Formula; Symmetry; System; Functional; Remark; Result
Pd6Ge2Sb; P-62m; (10-10) surface, 18.5 Å film; MS0; -; density of states within about 0.2 eV of the Fermi level 0.216 states/eV per atom
Co3O4; Fd-3m; neutral O interstitial, 28-atom cell; DFT-PBEsol; -; theoretical gap between filled and empty levels 0.137 eV
ZrCuGe; Pnma, #62; -; r2SCAN+SOC; doubtful: it includes the strain energy of another functional's geometry; formation energy -0.64 eV per atom
Sc3Co2Zn; P4/mmm, #123; -; DFT-r2SCAN; -; density of states within about 0.2 eV of the Fermi level 0.492 states/eV per atom